An O atom (bonded to 4 In; 2.84 Å from the defect) at interstitial H (charge -1; as a hydroxyl; nearest metals In at 2.6 Å, In at 2.7 Å, In at 2.8 Å, In at 2.8 Å and In at 3.1 Å) in amorphous In2O3 was studied in r²SCAN (remark: such values missed their lab check; a learned potential made the glass; it may ionize in a larger cell; metals trap two of the electrons, and in HSE06 such forms are almost never as stable as charge +1; includes a lasting rearrangement of the glass; the sign means little, as η is near 1), where its quadrupole coupling C_Q of ¹⁷O equals -2.05 MHz and its field-gradient asymmetry η equals 0.93.
Within B2GP-PLYP-D3(BJ)//ωB97X-D3(BJ), the gas-phase EI fragmentation CH₃I + e⁻ → [CH₃]⁺ + I + 2e⁻ (remark: this method's mean absolute error is over its lab check's limit) is found to have a thermochemical threshold energy at 0 K of 12.05 eV.
the gas-phase dissociative electron attachment e⁻ + MoCl4(OEt) → MoCl3(OEt)⁻ + Cl was studied in PBE0-D3(BJ)//ωB97X-D3(BJ) (remark: not checked against measurements), where its thermochemical threshold energy at 0 K equals 0.12 eV.
Within HSE, the Ga_{Si}-Hᵢ complex in quartz (silica) (space group P3₂21) (charge -1, spin 1/2, about C1 symmetry, nucleus: O with 2 Si at 1.61 to 1.62 Å, 3.27 Å from the atom with the most spin) (remark: this charge is never the stable one) is found to have a principal ¹⁷O hyperfine value (smallest in size) of -13.4 MHz, a principal ¹⁷O hyperfine value (middle in size) of -13.5 MHz, a principal ¹⁷O hyperfine value (largest in size) of -18.2 MHz and a core-polarization part of the isotropic ¹⁷O hyperfine coupling of 0.81 MHz.
Within r2SCAN + harmonic transition-state theory, migration of the I interstitial in rhodium metal (Rh) (space group Fm3̄m) (I displaces a lattice Rh atom and takes its site en route, I2 pressure of 1 bar, dilute-solution approximation, compound formation neglected) (remark: not checked against measurements; the small cell strains the interstitial, raising its energy; the small cell strains the saddle, raising its energy; one saddle of the network is mostly a move of host atoms, with an assumed prefactor; the barrier differs much at the rougher settings that chose the path) is found to have a log10 of the permeability in atoms/(m s) (100 °C) of -107.2, a log10 of the permeability in atoms/(m s) (400 °C) of -51.4 and a log10 of the permeability in atoms/(m s) (800 °C) of -25.5.
Within detailed balance with unit sticking on r2SCAN+rVV10//rev-vdW-DF2, SiO on Al-terminated Al₃Ta(110) (remark: the same calculation in rev-vdW-DF2 missed its lab check on binding energies) is found to have a log10 of the desorption rate constant in s⁻¹ (200 °C) of -9.7, a log10 of the desorption rate constant in s⁻¹ (300 °C) of -5.1 and a log10 of the desorption rate constant in s⁻¹ (400 °C) of -2.0.
Within rev-vdW-DF2, CO₂ on Ni(111) is found to have a zero-point energy change on adsorption of 0.01 eV, a net Bader charge on the adsorbate of -0.04 e, a work function change on adsorption (one adsorbate per 0.85 nm²) of -0.07 eV and a highest harmonic wavenumber of the adsorbate of 2326 cm-1.
Tricarbonyl(trimethylenemethane)ruthenium adsorbed on a full inhibitor layer of butanoic acid (bound by nPrCOOH + NH2* → C4H7O2* + NH3; 4.3 per nm²), less one molecule per cell, on amorphous Si₃N₄ surface with 4.3 NH₂ nm⁻² and 4.3 NH nm⁻² (in-plane cell area 1.16 nm²) was studied in transition-state theory on r2SCAN+rVV10 (remark: not checked against measurements; one patch of a glass that a learned potential made; the slab has a lower form; with estimated vibrations), where its Arrhenius activation energy of molecular desorption (250 °C) equals 0.49 eV, its log10 of the prefactor of molecular desorption in s⁻¹ (250 °C) equals 17.6, its log10 of the rate constant of molecular desorption in s⁻¹ (150 °C) equals 11.7 and its log10 of the rate constant of molecular desorption in s⁻¹ (250 °C) equals 12.8.
An O atom (bonded to 2 In and 1 Ga at 1.84 to 2.23 Å) in amorphous In-Ga oxide (In:Ga = 1:1) (defect-free, quenched sample 2) was studied in LAK on r2SCAN geometries (remark: such values missed their lab check; a learned potential made the glass; the sign means little, as η is near 1), where its quadrupole coupling C_Q of ¹⁷O equals -3.92 MHz.
the water-solvated [Ta(C₂H₃O₂)(OH)₄(H₂O)] complex (octahedral, singlet, ligand bound by 1 carboxyl O; ligand, in any protonation state: acetate) was studied in ωB97M-V/SMD//B3LYP-D4 with no outer waters, where its Wiberg bond order from Ta to the ligand's carboxyl O equals 0.50, its lowest Wiberg bond order from Ta to hydroxide equals 0.87, its highest Wiberg bond order from Ta to hydroxide equals 0.94 and its Wiberg bond order from Ta to water equals 0.31.
Within r²SCAN, an O atom (bonded to 2 In and 1 Ga at 1.81 to 2.09 Å) in amorphous In-Ga-Zn-O (In:Ga:Zn = 2:1:1) (quenched sample no. 5, free of defects) (remark: such values missed their lab check; a learned potential made the glass) is found to have a quadrupole coupling C_Q of ¹⁷O of 4.37 MHz and a field-gradient asymmetry η of 0.34.
An O atom (bonded to 3 In and 1 Ga; 3.23 Å from the defect) at an O vacancy (charge 0; the missing O was bonded to 3 In and 1 Zn; nearest metals In at 1.9 Å, In at 2.0 Å, In at 2.4 Å, Zn at 2.7 Å and Ga at 3.6 Å) in amorphous In-Ga-Zn-O (In:Ga:Zn = 4:1:1) was studied in LAK on r2SCAN geometries (remark: such values missed their lab check; a learned potential made the glass; it may ionize in a larger cell), where its quadrupole coupling C_Q of ¹⁷O equals -2.00 MHz.
Within ωB97M-V/SMD//B3LYP-D4, the aqueous oxidation of the Si-Si bond of Si(SiH3)(SnH3)(OH)-SiH3 (a cluster model of SiGeSn) by HO2⁻ (3 extra explicit H2O, [etchant] = 1 M, multistep oxidation pathway) (remark: this method missed its lab check; a lower path may exist) is found to have a gas-phase electronic part of the Gibbs energy barrier at 25 °C of 39.3 kJ/mol, a continuum solvation part of the Gibbs energy barrier at 25 °C of 10.8 kJ/mol, a zero-point part of the Gibbs energy barrier at 25 °C of -4.0 kJ/mol, a thermal enthalpy part of the Gibbs energy barrier at 25 °C of -1.8 kJ/mol and an entropic (-TΔS) part of the Gibbs energy barrier at 25 °C of 6.8 kJ/mol.
the gas-phase reaction SiMeCl3 + H2O → SiCl3(OH) + CH4 was studied in CCSD(T)//PBE0-D3(BJ) (remark: not checked against measurements; the barrier from the reactants' complex may be much higher), where its activation enthalpy at 298 K (one step, from separated reactants) equals 195.1 kJ/mol.
MoO2Cl2 adsorbed on a full inhibitor layer of (diethylamino)trimethylsilane (bound by SiMe3(NEt2) + H* → SiC3H9* + C4H11N; 2.7 per nm²) on a-Al₂O₃ (7.2 OH/nm²) (in-plane cell area 1.11 nm²) was studied in ωB97M-V//r2SCAN+rVV10 (remark: not checked against measurements; one patch of a glass that a learned potential made; the slab has a lower form), where its molecular adsorption energy (negative if bound) equals -0.61 eV.
the gas-phase reaction W(CO)5(PF3) → W(CO)5 + PF3 was studied in a collision-limit estimate on ωB97M-V//PBE0-D3(BJ) (remark: not checked against measurements), where its log10 of an upper bound on the high-pressure rate constant in s⁻¹ (200 °C) equals -2.2, its log10 of an upper bound on the high-pressure rate constant in s⁻¹ (300 °C) equals 1.4 and its log10 of an upper bound on the high-pressure rate constant in s⁻¹ (400 °C) equals 3.8.